{"compound": "VPt/CdZnTe₂(001) metal-semiconductor junction", "method": "r2SCAN with HSE06 band edges", "remark": "this method failed its lab check", "electron barrier [eV]": 0.84, "hole barrier [eV]": 0.64}
{"compound": "amorphous Al₂Ba₂O₅–GaN interface", "method": "r2SCAN with hybrid band edges", "remark": "a learned potential made the glass; this method failed a lab check: barrier for electrons", "electron barrier [eV]": 1.705}
{"compound": "monolayer SnO/PtTe₂ interface", "method": "r2SCAN+rVV10 with HSE06 band edges", "remark": "this method failed a lab check: a barrier's change between two contacts, against spectra", "electron barrier [eV]": 2.013, "hole barrier [eV]": 1.976}
{"compound": "Pmmn Cu3Al(100) on P3221 SiO2(01-11)", "method": "r2SCAN+rVV10 with HSE06 band edges", "remark": "this method failed a lab check: a barrier's change between two metals on one substrate", "electron barrier [eV]": 3.41, "hole barrier [eV]": 4.46}
{"compound": "monolayer PdSe2 on Cr(100)", "method": "r2SCAN+rVV10 with HSE06 band edges", "remark": "the sheet didn't stay whole; this method failed a lab check: a barrier's change between two contacts, against spectra", "electron barrier [eV]": 1.394, "hole barrier [eV]": 0.851}
{"compound": "cubic PrB₆(111) on a cubic KMnF₃(111) substrate", "method": "r2SCAN+rVV10 with HSE06 band edges", "remark": "this method failed a lab check: a barrier's change between two metals on one substrate; 4f levels left out", "electron barrier [eV]": 3.12, "hole barrier [eV]": 1.95}
{"compound": "HfB₂/α-Ga₂O₃(0001) metal-semiconductor junction", "method": "r2SCAN with HSE06 band edges", "remark": "this method failed its lab check", "electron barrier [eV]": -0.04, "hole barrier [eV]": 4.66}
{"compound": "amorphous Zr₀.₆Al₀.₄O₁.₈–InSb interface", "method": "r2SCAN with hybrid band edges", "remark": "a learned potential made the glass; this method failed its lab check", "electron barrier [eV]": 2.951, "hole barrier [eV]": 3.113}
{"compound": "NaTl-type LiGa(110) on a zircon-type HfSiO₄(100) substrate", "method": "r2SCAN+rVV10 with HSE06 band edges", "remark": "this method failed a lab check: a barrier's change between two metals on one substrate", "electron barrier [eV]": 2.13, "hole barrier [eV]": 5.16}
{"compound": "Pd₂B/c-BN(001) metal-semiconductor junction", "method": "r2SCAN with HSE06 band edges", "remark": "this method failed its lab check", "electron barrier [eV]": 2.90, "hole barrier [eV]": 2.88}
{"compound": "P63/mmc Ti2GaN(0001) on I4mm BaSrTi2O6(100) [perovskite (110)]", "method": "r2SCAN+rVV10 with HSE06 band edges", "remark": "this method failed a lab check: a barrier's change between two metals on one substrate", "electron barrier [eV]": 0.03, "hole barrier [eV]": 3.27}
{"compound": "Pm-3m VIr3(100) on F-43m CdS(100)", "method": "r2SCAN+rVV10 with HSE06 band edges", "remark": "this method failed a lab check: a barrier's change between two metals on one substrate", "electron barrier [eV]": 0.74, "hole barrier [eV]": 1.37}
{"compound": "P63/mmc Ti(10-11) on I-42d ZnSnAs2(110)", "method": "r2SCAN+rVV10 with HSE06 band edges", "remark": "this method failed a lab check: a barrier's change between two metals on one substrate", "electron barrier [eV]": 0.15, "hole barrier [eV]": 0.50}
{"compound": "C49-TiSi₂/Si interface with C49-TiSi₂(131) ∥ Si(111)", "method": "DFT-HSE06", "remark": "an idealized interface; the same calculation in r2SCAN failed its lab check", "electron barrier [eV]": 0.89, "hole barrier [eV]": 0.26}
{"compound": "interface between In(101) and 4H-structured SiC(101̄0)", "method": "r2SCAN+rVV10 with HSE06 band edges", "electron barrier [eV]": 1.66, "expt.": "In on SiC (6H): Schottky barrier for electrons 0.84 eV (300 K, n-type, I-V)"}
{"compound": "Ni₄B₃/BP(110) metal-semiconductor junction", "method": "r2SCAN with HSE06 band edges", "remark": "this method failed its lab check", "electron barrier [eV]": 1.27, "hole barrier [eV]": 0.68}